Simulation summary

Q: What does r2SCAN give for Cl$_{2}$CuK (space group I$\bar{4}$2d, no. 122) (+1.5% (001) biaxial strain) (remark: without LO-TO splitting)?
A: The highest-frequency Γ mode without LO–TO splitting is 258 cm⁻¹.

Task: estimate the r2SCAN result for AuGaTi (space group F$\bar{4}$3m, no. 216) (remark: without LO-TO splitting).
Answer: highest-frequency Γ mode without LO–TO splitting 230 cm⁻¹

Q: What does PET-OMat-S (machine-learned potential) give for MgMoNi2C (space group P4/mmm) (remark: without LO-TO splitting)?
A: The highest-frequency Γ mode without LO–TO splitting is 578 cm⁻¹.

Task: estimate the r2SCAN result for Hf3TiC4 (space group Pmmm) (remark: without LO-TO splitting).
Answer: highest-frequency Γ mode without LO–TO splitting 717 cm⁻¹

Q: What does r2SCAN give for CuEuIrZn (space group R3m, no. 160) (remark: without LO-TO splitting)?
A: The highest-frequency Γ mode without LO–TO splitting is 240 cm⁻¹.

Q: What does vdW-DF-cx give for AgGaTe2 (space group R3m) (on the lattice of AgInTe2) (remark: without LO-TO splitting)?
A: The highest-frequency Γ mode without LO–TO splitting is 195 cm⁻¹.

Q: What does r2SCAN give for AgBa$_{2}$ (space group P$\bar{3}$m1, no. 164) (remark: without LO-TO splitting)?
A: The highest-frequency Γ mode without LO–TO splitting is 89 cm⁻¹.

Task: estimate the PET-OMat-S (machine-learned potential) result for NiPd$_{2}$Zn (space group Fm$\bar{3}$m, no. 225) (remark: without LO-TO splitting).
Answer: highest-frequency Γ mode without LO–TO splitting 202 cm⁻¹